Calculated properties

[hybrid DFT (HSE06)] K2B10O14(OH)4·H2O (space group No. 2): calculated bandgap energy = 7.74 eV
[hybrid DFT (HSE06)] Ag7PdF12 (space group No. 148): calculated bandgap energy = 0.00 eV
[DFT (r2SCAN)] MnCoRuSn (space group No. 216): calculated bandgap energy = 0.00 eV
[hybrid DFT (HSE06)] Nb2Te3 (space group No. 12): calculated bandgap energy = 0.00 eV
[DFT (r2SCAN)] Ca2Mg12In7 (space group P-3): calculated bandgap energy = 0.00 eV
[hybrid DFT (HSE06)] cubic elpasolite Rb2NaHoF6 (remark: 4f levels left out): calculated bandgap energy = 8.85 eV
[hybrid DFT (HSE06)] RbNa2VCl6 (space group No. 146): calculated bandgap energy = 3.02 eV
[hybrid DFT (HSE06)] takedaite (tricalcium borate): calculated bandgap energy = 6.75 eV